* rhombohedral Mo<sub>2</sub>N in R-3m, rhombohedral: HISS (remark: without LO-TO splitting) highest-frequency Γ mode without LO–TO splitting 687 cm⁻¹
* rhombohedral InGa<sub>3</sub>P<sub>3</sub>As in R3m, rhombohedral: HSE06 formation enthalpy -0.42 eV per atom
* Mo3Cu in Cmmm: PBEsol formation enthalpy 0.15 eV per atom
* cubic TiOs<sub>2</sub>Pb in Fm-3m, cubic: HISS bulk modulus 264 GPa